{"compound": "Hf3Ir3GaGe2", "space_group": "P-62m", "system": "(10-10) face, thickness t = 16.9 Å", "method": "DFT-PBEsol", "density of states within about 0.2 eV of the Fermi level [states/eV per atom]": 0.474}
{"compound": "PdZrAs2", "system": "(100) slab, ≈8-Å-thick layer with the outermost Pd substituted by Zn, indices in the ordered crystal's lattice basis", "method": "WC", "density of states within about 0.2 eV of the Fermi level [states/eV per atom]": 0.499}
{"compound": "MoNi4", "space_group": "I4/m", "system": "(100) face, thickness t = 11.3 Å", "method": "DFT-PBEsol", "density of states within about 0.2 eV of the Fermi level [states/eV per atom]": 0.966}
{"compound": "Zr2PbC MAX phase", "system": "(11-20) face, thickness t = 5.1 Å", "method": "vdW-DF", "remark": "doubtful", "density of states within about 0.2 eV of the Fermi level [states/eV per atom]": 0.645}
{"compound": "Y2IrNi", "space_group": "Fm-3m", "system": "(110) face, thickness t = 4.8 Å", "method": "DFT-PBEsol", "density of states within about 0.2 eV of the Fermi level [states/eV per atom]": 0.635}
{"compound": "ScRu2CoGa4", "space_group": "R-3m", "system": "(11-20) face, thickness t = 10.6 Å", "method": "HSEsol", "density of states within about 0.2 eV of the Fermi level [states/eV per atom]": 0.392}
{"compound": "CuAl5", "space_group": "P4/mmm", "method": "DFT-HSE06", "density of states within about 0.2 eV of the Fermi level [states/eV per atom]": 0.313}
{"compound": "MgNi4Ga3", "space_group": "R-3m", "method": "DFT-r2SCAN", "density of states within about 0.2 eV of the Fermi level [states/eV per atom]": 0.423}
{"compound": "Ti2WRu", "space_group": "P4/mmm", "method": "DFT-PBEsol", "density of states within about 0.2 eV of the Fermi level [states/eV per atom]": 0.754, "mean Fermi velocity [10⁵ m/s]": 5.173, "shear modulus (Hill average) [GPa]": 93.12, "Young's modulus (Hill average) [GPa]": 244.7, "elastic constant C11 [GPa]": 347.3, "elastic constant C12 [GPa]": 166.8}
{"compound": "CaMg2Cu2", "space_group": "C2/m", "method": "MS-B86bl", "density of states within about 0.2 eV of the Fermi level [states/eV per atom]": 0.429}
{"compound": "RuPt", "space_group": "R-3m", "system": "(11-20) face, thickness t = 6.8 Å", "method": "DFT (LDA)", "density of states within about 0.2 eV of the Fermi level [states/eV per atom]": 1.661}
{"compound": "Ba5Zn4Ga", "space_group": "P4/mmm", "system": "(101) face, thickness t = 11.7 Å", "method": "DFT-HSE06", "remark": "doubtful", "density of states within about 0.2 eV of the Fermi level [states/eV per atom]": 0.732}
{"compound": "MnGe2", "space_group": "I4/mcm", "method": "DFT (LDA)", "density of states within about 0.2 eV of the Fermi level [states/eV per atom]": 0.652, "spin polarisation near the Fermi level [%]": 0.28, "largest spin moment on one atom [μB]": 1.587}
{"compound": "CoPt2Cu", "space_group": "R-3m", "method": "DFT (LDA)", "density of states within about 0.2 eV of the Fermi level [states/eV per atom]": 0.924, "mean Fermi velocity [10⁵ m/s]": 3.989, "spin polarisation near the Fermi level [%]": -57.75, "largest spin moment on one atom [μB]": 1.844}
{"compound": "FeAuSb4", "space_group": "P2_1/c", "system": "(010) face, thickness t = 12.8 Å", "method": "DFT-HSE06", "density of states within about 0.2 eV of the Fermi level [states/eV per atom]": 0.316, "spin polarisation near the Fermi level [%]": 11.50, "largest spin moment on one atom [μB]": 2.557}
{"compound": "VMoTaO6", "space_group": "P-421m", "system": "(100) surface, 4.8 Å film", "method": "DFT-PBEsol", "density of states within about 0.2 eV of the Fermi level [states/eV per atom]": 0.445, "spin polarisation near the Fermi level [%]": 25.70}
{"compound": "Nb4WSi3", "space_group": "I4/mcm", "system": "(101) face, thickness t = 11.2 Å", "method": "optB88-vdW", "density of states within about 0.2 eV of the Fermi level [states/eV per atom]": 0.550}
{"compound": "Mg2Y3Ag", "space_group": "P4/mmm", "system": "(110) face, thickness t = 5.2 Å", "method": "DFT-r2SCAN", "remark": "doubtful", "density of states within about 0.2 eV of the Fermi level [states/eV per atom]": 1.351}
{"compound": "TiRuCoAl", "space_group": "F-43m", "system": "(110) face, thickness t = 4.2 Å", "method": "DFT-PBEsol", "remark": "doubtful", "density of states within about 0.2 eV of the Fermi level [states/eV per atom]": 0.846}
{"compound": "full-Heusler FeCo2Ga", "system": "(110) face, thickness t = 8.0 Å", "method": "rev-vdW-DF2", "density of states within about 0.2 eV of the Fermi level [states/eV per atom]": 0.749, "largest spin moment on one atom [μB]": 2.717}
{"compound": "Pt3Ni7", "space_group": "Pmm2", "method": "DFT-r2SCAN", "density of states within about 0.2 eV of the Fermi level [states/eV per atom]": 1.088, "spin polarisation near the Fermi level [%]": -67.19, "largest spin moment on one atom [μB]": 0.894}
{"compound": "LaAg2Zn2", "space_group": "I4/mmm", "system": "(100) surface, 6.4 Å film", "method": "r²SCAN+SOC", "density of states within about 0.2 eV of the Fermi level [states/eV per atom]": 0.702}
{"compound": "ScNi3Ga2", "space_group": "P6_3/mmc", "system": "(10-10) face, thickness t = 3.5 Å", "method": "DFT-r2SCAN", "density of states within about 0.2 eV of the Fermi level [states/eV per atom]": 0.690}
{"compound": "MgAg3", "system": "(0001) film, about 7 Å thick, with Cd for the outermost Ag", "method": "HISS", "density of states within about 0.2 eV of the Fermi level [states/eV per atom]": 0.369}